Simulation summary

r2SCAN on HSE06 geometries run on Al1 N1, complex of an Al vacancy defect and Y on the Al site (v_Al–Y_Al), charge -1, spin 1, about Cs symmetry, nucleus: N with 4 Al at 1.88 to 1.89 Å, 2.89 Å from the atom with the most spin, mean of 2 alike finished: ¹⁴N nuclear quadrupole coupling constant = -0.08 MHz, integrated spin magnetization in the atom's Voronoi volume = 0.033 electrons
r2SCAN on HSE06 geometries run on h-BN in P63/mmc, C on N's site next to Si on B's site, at the measured lattice, charge +1, spin 1/2, about Cs symmetry, nucleus: N with 3 B at 1.44 to 1.46 Å, 2.57 Å from the atom with the most spin, mean of 2 alike finished: ¹⁴N nuclear quadrupole coupling constant = -0.46 MHz, integrated spin magnetization in the atom's Voronoi volume = 0.024 electrons
r2SCAN on HSE06 geometries run on wurtzite GaN in P63mc, Sc on Ga's site next to a vacancy of Ga, charge 0, spin 3/2, about Cs symmetry, nucleus: N with 3 Ga at 1.92 to 1.94 Å, with the most spin, mean of 2 alike finished: ¹⁴N nuclear quadrupole coupling constant = 3.60 MHz, integrated spin magnetization in the atom's Voronoi volume = 0.775 electrons